1. Y-doped (10-11)[1-210] symmetric tilt GB in hcp Ru, 0.66 nm² per solute atom: r2SCAN (remark: not checked against measurements) solute segregation energy at the as-cleaved fracture surface, no redistribution to more stable sites, relative to a substitutional site in bulk Ru (negative means attraction to the surface) -3.16 eV